Computed values

Formula & Space group & System & Functional & Remark & ΔE_sub [eV] \\
\hline
phenacite-type Ge3N4 & - & substitutional sulfur on the nitrogen site (site 1 of 2), 1 in 16 & PBE+D3 & doubtful: it includes the strain energy of another functional's geometry & 2.32 \\
Zr3SiO8 & Cmmm, #65 & substitutional bismuth on the zirconium site (site 2 of 2), 1 in 6 & PET-OMat-S (machine-learned potential) & - & 7.48 \\
Al2GaP3 & P3m1, #156 & substitutional lead on the aluminum site (site 2 of 2), 1 in 8 & MS2 & doubtful: it includes the strain energy of another functional's geometry & 3.14 \\
NbMoS4 & Cm, #8 & substitutional arsenic on the sulfur site (site 1 of 4), 1 in 24 & PBE+D3(BJ) & - & 1.94 \\
CuAu-ordered Al0.5Ga0.5As & - & substitutional cadmium on the aluminum site, 1 in 8 & r²SCAN & - & 1.66 \\
MoAsBr & - & substitutional sulfur on the bromine site in a sheet, 1 in 12 & DFT-LDA & doubtful: it includes the strain energy of another functional's geometry & -0.73 \\
CaCuH3 & Pm-3m, #221 & substitutional cobalt on the copper site, 1 in 8 & GGA-PBEsol & - & -0.86 \\
InGaAl2N4 & I-4 & Sn substituting for Al (site 2 of 2), 1 in 8 & GGA-PBE & - & 4.26 \\
ZnCdSn2O6 & R3 & In substituting for Sn (site 2 of 2), 1 in 8 & GGA-PBEsol & - & 2.16 \\
TaSiC2 & P-4m2 & N substituting for C, 1 in 16 & GGA-PBE & - & -1.46 \\
Ga4Al4P3As5 & Pm & Sn substituting for Ga (site 4 of 4), 1 in 8 & GGA-PBEsol & - & 1.30 \\
gamma-Ir2Zn11 & - & substitutional iron on the iridium site, 1 in 4 & PET-OMat-S (machine-learned potential) & - & 1.11 \\
Al4PAs2Sb & Pmm2 & S substituting for P, 1 in 4 & GGA-PBEsol & - & 0.30 \\
MoN & P6_3/mmc, #194 & substitutional carbon on the nitrogen site, 1 in 16 & PET-OMat-S (machine-learned potential) & - & 0.39 \\
SiPb & P6_3mc, #186 & substitutional germanium on the lead site, 1 in 18 & GGA-PBE & - & -0.55 \\
NiSi2 & Fm-3m, #225 & substitutional iron on the nickel site, 1 in 16 & GGA-PBEsol & doubtful & -0.80 \\